DFT results

Q: What does DFT (r2SCAN) give for tetragonal ordered W₀.₅Mo₀.₅Ge₀.₅Si₁.₅ [P4/mmm, no. 123]?
A: The formation energy per atom is -0.28 eV per atom.

Task: estimate the r²SCAN+SOC result for tetragonal Au-Ag-Cu compound Au₃AgCu₂ [P4/mmm, no. 123].
Answer: formation energy per atom -0.07 eV per atom

Task: estimate the hybrid DFT (HSE06) result for trigonal Sr₂H₂O₂ClBr [P3m1, no. 156].
Answer: formation energy per atom -2.19 eV per atom

Task: estimate the PET-OMat-S (machine-learned potential) result for GaIn6P2As5 [R3m].
Answer: formation energy per atom -0.24 eV per atom